First-principles data

Task: estimate the r2SCAN+rVV10 result for a wurtzite-phase Zn0.67Mg0.33O (0001) layer between two grounded Ta-terminated TaN (111) contacts (rock-salt TaN contacts strained to fit a film 8 cation layers thick, ordered alloy with the less common cation in zigzag chains, single polarization domain) (remark: not checked against measurements; an interface reacted; carriers spilled into the film in r2SCAN+rVV10, so barriers and fields reflect a pinned band edge, not the interface).
Answer: out-of-plane polarization change ΔP_z from the layered hexagonal phase to the film-center structure at zero field 81.2 μC cm⁻² and D (mid-film) 80.2 μC cm⁻²

Q: What does r2SCAN+rVV10 give for a shorted capacitor of tetragonal (P4mm) BaTiO3 (001) between TiC(001) electrodes (17 cation planes thick, ending in BaO, rock-salt TiC strained to fit the film, abrupt single-domain model) (remark: not checked against measurements; the electrode is strained by up to 8.2%; carriers spilled into the film in r2SCAN+rVV10, so barriers and fields reflect a pinned band edge, not the interface)?
A: The OOP polarization at E = 0 for the atomic configuration at the center of the film is 36.0 μC cm⁻² and the D (mid-film) is 36.5 μC cm⁻².

Task: estimate the r2SCAN+rVV10 result for a wurtzite-structured AlN(0001) thin film with ruthenium (0001) top and bottom electrodes shorted together (8 cation planes thick, hcp Ru strained to fit the film, abrupt single-domain model) (remark: not checked against measurements).
Answer: out-of-plane polarization change ΔP_z from the layered hexagonal phase to the film-center structure at zero field 135.6 μC cm⁻², out-of-plane lattice strain in the center of the film relative to bulk under the same in-plane strain 0.0 % and average out-of-plane polar cation–anion displacement in the bulk 0.59 angstrom

Q: What does r2SCAN+rVV10 give for a ferroelectric o-phase (Pca21) Hf0.5Zr0.5O2 (001) layer between two grounded Ti-terminated TiN (111) contacts (8 cation planes thick, ordered alloy, rock-salt TiN strained to fit the film, abrupt single-domain model, polarization counted from cubic fluorite, with 1/2 O removed for each outermost cation at its top interface, polarized away from the top interface) (remark: not checked against measurements; the film became distorted at an interface)?
A: The out-of-plane polarization P_z of the film's central structure, evaluated at zero field with cubic fluorite as the reference is 47.4 μC cm⁻², the D (mid-film) is 46.0 μC cm⁻², the out-of-plane lattice strain in the center of the film relative to bulk under the same in-plane strain is 0.3 % and the average out-of-plane polar cation–anion displacement in the bulk is 0.29 angstrom.

Q: What does r2SCAN+rVV10 give for the short-circuited Mo(110)/Pca2_1-Hf0.5Zr0.5O2(001)/Mo(110) heterostructure (8 cation planes thick, ordered alloy, bcc Mo strained to fit the film, abrupt single-domain model, polarization counted from cubic fluorite, with Nb in place of all the outermost cations and 1/2 O added for each outermost cation at its top interface, polarized toward the top interface) (remark: not checked against measurements)?
A: The out-of-plane polarization P_z of the film's central structure, evaluated at zero field with cubic fluorite as the reference is 55.6 μC cm⁻², the D (mid-film) is 55.5 μC cm⁻², the out-of-plane lattice strain in the center of the film relative to bulk under the same in-plane strain is -0.1 % and the average out-of-plane polar cation–anion displacement in the bulk is 0.29 angstrom.

Task: estimate the r2SCAN+rVV10 result for a wurtzite-phase AlN (0001) layer between two grounded Ti-terminated TiN (111) contacts (single-domain slab with 10 cation planes, TiN in the NaCl structure strained to fit it, atomically abrupt interfaces) (remark: not checked against measurements).
Answer: out-of-plane polarization change ΔP_z from the layered hexagonal phase to the film-center structure at zero field 135.9 μC cm⁻², out-of-plane lattice strain in the center of the film relative to bulk under the same in-plane strain 0.0 % and average out-of-plane polar cation–anion displacement in the bulk 0.59 angstrom

Q: What does r2SCAN+rVV10 give for the short-circuited CoSi2/o-Hf0.5Zr0.5O2/CoSi2 heterostructure (polar Pca2_1 phase, Si-terminated electrodes, all layers (001)-oriented) (cation-ordered alloy, 4 cation planes thick, fluorite-structured CoSi2 coherently strained to the film, sharp interfaces, no domain walls, polarization with respect to cubic fluorite) (remark: not checked against measurements; the electrode is strained by up to 5.1%; rough, as the film has no bulk-like middle)?
A: The out-of-plane polarization P_z of the film's central structure, evaluated at zero field with cubic fluorite as the reference is 54.0 μC cm⁻² and the out-of-plane lattice strain in the center of the film relative to bulk under the same in-plane strain is -0.1 %.

Q: What does r2SCAN+rVV10 give for a wurtzite-structured Al0.67Sc0.33N(0001) thin film with rhenium (0001) top and bottom electrodes shorted together (hcp rhenium contacts strained to fit a film 8 cation layers thick, ordered alloy with the less common cation in zigzag chains, sharp interfaces, single polarization domain) (remark: not checked against measurements)?
A: The out-of-plane polarization change ΔP_z from the layered hexagonal phase to the film-center structure at zero field is 107.7 μC cm⁻², the D (mid-film) is 107.9 μC cm⁻², the out-of-plane lattice strain in the center of the film relative to bulk under the same in-plane strain is 0.3 % and the average out-of-plane polar cation–anion displacement in the bulk is 0.50 angstrom.

Task: estimate the r2SCAN+rVV10 result for a WSi2(110)/FE-ZrO2(001) (Pca2_1)/WSi2(110) junction at zero bias (short circuit) (8 cation planes thick, tetragonal WSi2 strained to fit the film, abrupt single-domain model, polarization counted from cubic fluorite) (remark: not checked against measurements; the electrode is strained by up to 7.2%).
Answer: out-of-plane polarization P_z of the film's central structure, evaluated at zero field with cubic fluorite as the reference 65.3 μC cm⁻², D (mid-film) 67.2 μC cm⁻² and out-of-plane lattice strain in the center of the film relative to bulk under the same in-plane strain -0.6 %

Task: estimate the r2SCAN+rVV10 result for a wurtzite-phase Al0.67Sc0.33N (0001) layer between two grounded Ti-terminated TiN (111) contacts (8 cation planes thick, ordered alloy with zigzag chains of the rarer cation, at +1% biaxial strain, rock-salt TiN strained to fit the film, abrupt single-domain model) (remark: not checked against measurements).
Answer: out-of-plane polarization change ΔP_z from the layered hexagonal phase to the film-center structure at zero field 106.4 μC cm⁻², D (mid-film) 109.5 μC cm⁻², out-of-plane lattice strain in the center of the film relative to bulk under the same in-plane strain 0.9 % and average out-of-plane polar cation–anion displacement in the bulk 0.47 angstrom

Q: What does r2SCAN+rVV10 give for a short-circuited Pt(111)/ZrO2(111)/Pt(111) capacitor with the film in the ferroelectric Pca2_1 phase (monodomain ferroelectric 6 cation layers thick, fcc Pt strained to be commensurate with it, sharp interfaces, zero of polarization at cubic fluorite) (remark: not checked against measurements)?
A: The out-of-plane polarization P_z of the film's central structure, evaluated at zero field with cubic fluorite as the reference is 30.7 μC cm⁻², the D (mid-film) is 30.4 μC cm⁻², the out-of-plane lattice strain in the center of the film relative to bulk under the same in-plane strain is 0.0 % and the average out-of-plane polar cation–anion displacement in the bulk is 0.17 angstrom.

Q: What does r2SCAN+rVV10 give for a RhAl(110)/FE-ZrO2(001) (Pca2_1)/RhAl(110) junction at zero bias (short circuit) (single-domain slab with 8 cation planes, RhAl in the CsCl structure strained to fit it, atomically abrupt interfaces, polarization measured from the cubic fluorite structure) (remark: not checked against measurements)?
A: The out-of-plane polarization P_z of the film's central structure, evaluated at zero field with cubic fluorite as the reference is 60.2 μC cm⁻², the D (mid-film) is 60.8 μC cm⁻², the out-of-plane lattice strain in the center of the film relative to bulk under the same in-plane strain is -0.3 % and the average out-of-plane polar cation–anion displacement in the bulk is 0.29 angstrom.

Task: estimate the r2SCAN+rVV10 result for a shorted capacitor of tetragonal (P4mm) BaTiO3 (001) between SrO-ended SrVO3(001) electrodes (17 cation planes thick, ending in TiO2, cubic perovskite SrVO3 strained to fit the film, abrupt single-domain model) (remark: not checked against measurements; carriers spilled into the film in r2SCAN+rVV10, so barriers and fields reflect a pinned band edge, not the interface).
Answer: OOP polarization at E = 0 for the atomic configuration at the center of the film 26.2 μC cm⁻²

Q: What does r2SCAN+rVV10 give for a wurtzite-structured Al0.67Sc0.33N(0001) thin film with ruthenium (0001) top and bottom electrodes shorted together (hcp ruthenium contacts strained to fit a film 6 cation layers thick, ordered alloy with the less common cation in zigzag chains, sharp interfaces, single polarization domain) (remark: not checked against measurements; the film is so thin that its interfaces distort its middle)?
A: The out-of-plane polarization change ΔP_z from the layered hexagonal phase to the film-center structure at zero field is 108.3 μC cm⁻², the D (mid-film) is 110.3 μC cm⁻² and the out-of-plane lattice strain in the center of the film relative to bulk under the same in-plane strain is 0.3 %.

Q: What does r2SCAN+rVV10 give for the Pt(111)/w-Al0.67Sc0.33N(0001)/Pt(111) capacitor in short circuit (8 cation planes thick, ordered alloy with zigzag chains of the rarer cation, fcc Pt strained to fit the film, abrupt single-domain model, with Si in place of all the outermost cations at its top interface, polarized toward the top interface) (remark: not checked against measurements; an electrode reconstructed)?
A: The out-of-plane polarization change ΔP_z from the layered hexagonal phase to the film-center structure at zero field is 108.1 μC cm⁻², the D (mid-film) is 110.2 μC cm⁻² and the out-of-plane lattice strain in the center of the film relative to bulk under the same in-plane strain is 0.0 %.

Q: What does r2SCAN+rVV10 give for a short-circuited Ag(001)/BaTiO3(001)/Ag(001) capacitor with a tetragonal P4mm film (16 cation planes thick, ending in TiO2 below and BaO above, fcc Ag strained to fit the film, abrupt single-domain model, polarized toward the top interface) (remark: not checked against measurements; carriers spilled into the film in r2SCAN+rVV10, so barriers and fields reflect a pinned band edge, not the interface)?
A: The OOP polarization at E = 0 for the atomic configuration at the center of the film is 34.0 μC cm⁻² and the D (mid-film) is 34.0 μC cm⁻².

Q: What does r2SCAN+rVV10 give for a shorted capacitor of monoclinic (P21/c) ZrO2 (001) between Si-ended CoSi2(001) electrodes (8 cation planes thick, clamped to the polar phase's lattice, twofold axis a along the polar phase's long axis, fluorite-type CoSi2 strained to fit the film, abrupt single-domain model) (remark: not checked against measurements)?
A: The out-of-plane polarization P_z of the film's central structure, evaluated at zero field with cubic fluorite as the reference is 0.1 μC cm⁻², the D (mid-film) is 0.1 μC cm⁻² and the out-of-plane lattice strain in the center of the film relative to bulk under the same in-plane strain is 1.3 %.

Task: estimate the r2SCAN+rVV10 result for a shorted capacitor of wurtzite GaN (0001) between Zr-ended ZrN(111) electrodes (8 cation planes thick, rock-salt ZrN strained to fit the film, abrupt single-domain model) (remark: not checked against measurements; carriers spilled into the film in r2SCAN+rVV10, so barriers and fields reflect a pinned band edge, not the interface).
Answer: out-of-plane polarization change ΔP_z from the layered hexagonal phase to the film-center structure at zero field 138.2 μC cm⁻² and D (mid-film) 143.6 μC cm⁻²

Q: What does r2SCAN+rVV10 give for the MoSi2(110)/wz-AlN(0001)/MoSi2(110) stack in short circuit (8 cation planes thick, tetragonal MoSi2 strained to fit the film, abrupt single-domain model) (remark: not checked against measurements; an electrode reconstructed)?
A: The out-of-plane polarization change ΔP_z from the layered hexagonal phase to the film-center structure at zero field is 135.0 μC cm⁻², the D (mid-film) is 134.8 μC cm⁻² and the out-of-plane lattice strain in the center of the film relative to bulk under the same in-plane strain is 0.0 %.

Q: What does r2SCAN+rVV10 give for the short-circuited Ru(0001)/Pca2_1-Hf0.5Zr0.5O2(111)/Ru(0001) heterostructure (6 cation layers, ordered alloy, hcp Ru strained to match the film, abrupt interfaces, single domain, P referenced to cubic fluorite, 1/2 extra N per outermost cation at the top interface, P pointing away from that interface) (remark: not checked against measurements)?
A: The out-of-plane polarization P_z of the film's central structure, evaluated at zero field with cubic fluorite as the reference is 30.7 μC cm⁻², the D (mid-film) is 30.4 μC cm⁻², the out-of-plane lattice strain in the center of the film relative to bulk under the same in-plane strain is 0.0 % and the average out-of-plane polar cation–anion displacement in the bulk is 0.17 angstrom.

Q: What does r2SCAN+rVV10 give for a short-circuited Ni(111)/ZrO2(111)/Ni(111) capacitor with the film in the ferroelectric Pca2_1 phase (monodomain ferroelectric 6 cation layers thick, fcc Ni strained to be commensurate with it, sharp interfaces, zero of polarization at cubic fluorite) (remark: not checked against measurements)?
A: The out-of-plane polarization P_z of the film's central structure, evaluated at zero field with cubic fluorite as the reference is 33.1 μC cm⁻², the D (mid-film) is 33.5 μC cm⁻², the out-of-plane lattice strain in the center of the film relative to bulk under the same in-plane strain is 0.0 % and the average out-of-plane polar cation–anion displacement in the bulk is 0.17 angstrom.

Task: estimate the r2SCAN+rVV10 result for a shorted capacitor of polar (Pca21) Hf0.5Zr0.5O2 (111) between Pd(111) electrodes (6 cation planes thick, ordered alloy, fcc Pd strained to fit the film, abrupt single-domain model, polarization counted from cubic fluorite) (remark: not checked against measurements).
Answer: out-of-plane polarization P_z of the film's central structure, evaluated at zero field with cubic fluorite as the reference 30.1 μC cm⁻², D (mid-film) 29.5 μC cm⁻², out-of-plane lattice strain in the center of the film relative to bulk under the same in-plane strain 0.0 % and average out-of-plane polar cation–anion displacement in the bulk 0.17 angstrom

Q: What does r2SCAN+rVV10 give for a shorted capacitor of polar (Pca21) Hf0.5Zr0.5O2 (001) on W(110) and under Mo(110) (8 cation planes thick, ordered alloy, bcc W and bcc Mo strained to fit the film, abrupt single-domain model, polarization counted from cubic fluorite, polarized away from the top interface) (remark: not checked against measurements)?
A: The out-of-plane polarization P_z of the film's central structure, evaluated at zero field with cubic fluorite as the reference is 57.8 μC cm⁻², the out-of-plane lattice strain in the center of the film relative to bulk under the same in-plane strain is -0.2 % and the average out-of-plane polar cation–anion displacement in the bulk is 0.29 angstrom.

Task: estimate the r2SCAN+rVV10 result for a short-circuited W(110)/Hf0.5Zr0.5O2(001)/W(110) capacitor with a monoclinic (P21/c) film (8 cation planes thick, ordered alloy, clamped to the polar phase's lattice, twofold axis a along the polar phase's long axis, bcc W strained to fit the film, abrupt single-domain model) (remark: not checked against measurements).
Answer: out-of-plane polarization P_z of the film's central structure, evaluated at zero field with cubic fluorite as the reference 0.0 μC cm⁻², D (mid-film) 0.0 μC cm⁻² and out-of-plane lattice strain in the center of the film relative to bulk under the same in-plane strain 0.4 %

Task: estimate the r2SCAN+rVV10 result for a short-circuited Au(001)/BaTiO3(001)/Au(001) capacitor with a tetragonal P4mm film (film of 16 cation planes, TiO2 (bottom) and BaO (top) terminations, fcc Au electrodes coherently strained to the film, sharp interfaces, monodomain, spontaneously switched from P down to P up) (remark: not checked against measurements; a band edge is near the Fermi level in r2SCAN+rVV10, so carriers may spill into the film).
Answer: OOP polarization at E = 0 for the atomic configuration at the center of the film 35.2 μC cm⁻²

Task: estimate the r2SCAN+rVV10 result for the short-circuited Au(111)/Pca2_1-HfO2(001)/Au(111) heterostructure (monodomain ferroelectric 8 cation layers thick, fcc Au strained to be commensurate with it, sharp interfaces, zero of polarization at cubic fluorite) (remark: not checked against measurements; an electrode reconstructed).
Answer: out-of-plane polarization P_z of the film's central structure, evaluated at zero field with cubic fluorite as the reference 56.1 μC cm⁻², D (mid-film) 56.2 μC cm⁻² and out-of-plane lattice strain in the center of the film relative to bulk under the same in-plane strain -0.4 %

Task: estimate the r2SCAN+rVV10 result for a shorted SrRuO3(001)/PbTiO3(001)/SrRuO3(001) MFM stack (tetragonal P4mm ferroelectric, SrO electrode termination) (9 cation planes thick, ending in TiO2, cubic perovskite SrRuO3 strained to fit the film, abrupt single-domain model, polarity named as it started) (remark: not checked against measurements; the film is so thin that its interfaces distort its middle; the film lost most of its polarization as it relaxed).
Answer: OOP polarization at E = 0 for the atomic configuration at the center of the film 1.1 μC cm⁻² and out-of-plane lattice strain in the center of the film relative to bulk under the same in-plane strain -5.1 %

Task: estimate the r2SCAN+rVV10 result for a wurtzite Al0.75Sc0.25N(0001) capacitor with B-terminated ZrB2(0001) electrodes under short-circuit boundary conditions (8 cation layers thick, ordered alloy with zigzag minority-cation chains, AlB2-type ZrB2 strained to match the film, abrupt interfaces, single domain) (remark: not checked against measurements).
Answer: out-of-plane polarization change ΔP_z from the layered hexagonal phase to the film-center structure at zero field 122.2 μC cm⁻², D (mid-film) 125.4 μC cm⁻², out-of-plane lattice strain in the center of the film relative to bulk under the same in-plane strain 0.5 % and average out-of-plane polar cation–anion displacement in the bulk 0.55 angstrom

Task: estimate the r2SCAN+rVV10 result for a shorted capacitor of wurtzite Al0.75Sc0.25N (0001) between Cu(111) electrodes (8 cation planes thick, ordered alloy with zigzag chains of the rarer cation, fcc Cu strained to fit the film, abrupt single-domain model) (remark: not checked against measurements).
Answer: out-of-plane polarization change ΔP_z from the layered hexagonal phase to the film-center structure at zero field 117.2 μC cm⁻², D (mid-film) 117.4 μC cm⁻², out-of-plane lattice strain in the center of the film relative to bulk under the same in-plane strain 0.1 % and average out-of-plane polar cation–anion displacement in the bulk 0.55 angstrom

Q: What does r2SCAN+rVV10 give for a short-circuited Rh(001)/BaTiO3(001)/Rh(001) capacitor with a tetragonal P4mm film (17 cation planes thick, ending in TiO2, fcc Rh strained to fit the film, abrupt single-domain model) (remark: not checked against measurements; carriers spilled into the film in r2SCAN+rVV10, so barriers and fields reflect a pinned band edge, not the interface)?
A: The OOP polarization at E = 0 for the atomic configuration at the center of the film is 26.0 μC cm⁻² and the D (mid-film) is 25.0 μC cm⁻².

Task: estimate the r2SCAN+rVV10 result for a wurtzite Al0.67Sc0.33N (0001) film sandwiched between short-circuited SrO-terminated SrNbO3(001) electrodes (8 cation planes thick, ordered alloy with zigzag chains of the rarer cation, cubic perovskite SrNbO3 strained to fit the film, abrupt single-domain model) (remark: not checked against measurements; an electrode reconstructed; carriers spilled into the film in r2SCAN+rVV10, so barriers and fields reflect a pinned band edge, not the interface).
Answer: out-of-plane polarization change ΔP_z from the layered hexagonal phase to the film-center structure at zero field 81.5 μC cm⁻² and D (mid-film) 74.4 μC cm⁻²

Q: What does r2SCAN+rVV10 give for a shorted SrMoO3(001)/PbZr0.5Ti0.5O3(001)/SrMoO3(001) MFM stack (tetragonal P4mm ferroelectric, MoO2 electrode termination) (17 cation planes thick, ending in PbO, ordered alloy, cubic perovskite SrMoO3 strained to fit the film, abrupt single-domain model) (remark: not checked against measurements; carriers spilled into the film in r2SCAN+rVV10, so barriers and fields reflect a pinned band edge, not the interface)?
A: The OOP polarization at E = 0 for the atomic configuration at the center of the film is 76.5 μC cm⁻².